First-principles data

Q: What does r²SCAN+rVV10 give for K2CaCdP2 (P-4m2)?
A: The computed lowest direct band-gap energy E_dir is 1.379 eV.

Experimentally, Hg0.25Cd0.75Te (alloy, F-43m) has an optical gap of 1.03 eV (film, electrodeposited, annealed at 300 C, optical absorption).
Q: What does DD-r²SCANH give for ordered Hg0.25Cd0.75Te (Pmm2)?
A: The computed lowest direct band-gap energy E_dir is 1.209 eV.